Calculated properties

Task: estimate the DFT (PBE) result for Pd2TeS3 (space group P21).
Answer: average volume per atom 19.1 Å^3/atom